DFT results

At the DFT (r2SCAN) level, an O atom (bonded to 3 In and 1 Ga; 3.39 Å from the defect) at interstitial H (charge -1; as a hydroxyl; nearest metals In at 2.6 Å, In at 2.7 Å, In at 2.9 Å, Ga at 3.1 Å and In at 3.3 Å) in a-InGaZnO$_{4}$ at a low density of 5.53 g/cm³ (remark: not checked against measurements; a learned potential made the glass; metals trap two of the electrons, and in HSE06 such forms are almost never as stable as charge +1; without the cell's charged background, about 0.2 eV higher per unit of positive charge; with the core hole its sign may differ) shows an initial-state O 1s core-level binding energy shift relative to the O average in the defect-free film of 0.15 eV and an initial-state oxygen 1s core-electron binding energy minus that of the same atom without the defect of 0.06 eV.